Simulation summary

## ScHfTe4 in P2/m
r²SCAN+D3(BJ) results
density of states within about 0.2 eV of the Fermi energy: 0.350 states/eV per atom